DFT results

* SnCrTe₃ (tin chromium telluride), 2D slab: DFT (PBE) calculated bandgap energy 0.2 eV
* RbAu₃Se₂ (rubidium gold selenide) in P-3m1, no. 164, ε_biax = +3.6% in the (0001) plane: PET-OMat-S (machine-learned potential) E_strain 2.958 meV per atom, direction-averaged in-plane stress σip (positive for tension) 0.403 GPa